Computed values

PBEsol on HSE06 geometries run on beta-Ga2O3, Ca_Ga–In_Ga center, charge 0, spin 1/2, on the Ga site with 6 O at a mean 2.00 Å and the Ga site with 6 O at a mean 2.00 Å, about C1 symmetry, nucleus: Ca with 6 O at 2.14 to 2.32 Å, part of the defect, 2.32 Å from the atom with the most spin (remark: the isotropic part lacks core polarization) finished: isotropic ⁴³Ca hyperfine coupling a = 1.90 MHz, axial ⁴³Ca hyperfine coupling b (A∥ = a + 2b) = -0.17 MHz
DD-PBE0 on HSE06 geometries run on w-AlN, Ca_Al–Ca_Al center, charge +1, spin 3/2, about C1 symmetry, nucleus: Ca with 5 N at 2.16 to 2.73 Å, part of the defect, 2.28 Å from the atom with the most spin (remark: the ground state is unsure; the isotropic part lacks core polarization) finished: isotropic ⁴³Ca hyperfine coupling a = -7.28 MHz, axial ⁴³Ca hyperfine coupling b (A∥ = a + 2b) = -2.63 MHz